First-principles data

Formula & Symmetry & Functional & Elastic constant C13 [GPa] & Elastic constant C33 [GPa] & Elastic constant C44 [GPa] & Drude plasma energy (mean over directions) [eV] & Drude plasma energy (in the basal plane) [eV] & Drude plasma energy (along c) [eV] \\
\hline
MgMoAu₂ & No. 123 & GGA-PBEsol & 145.1 & 192.4 & 84.67 & 6.075 & 6.934 & 3.815 \\